{"compound": "reaction Ru(dmpd)* → Ru* + dmpd* on Ru(0001)", "system": "dmpd: 2,4-dimethylpentadienyl", "method": "rev-vdW-DF2", "remark": "this method puts whole depositions too far uphill", "reaction energy with each species adsorbed separately [eV]": -0.34}
{"compound": "the reaction CCHO* → CCO* + H* on Mo(321)", "method": "RPBE//rev-vdW-DF2", "remark": "not checked against measurements", "reaction energy with each species adsorbed separately [eV]": -0.10}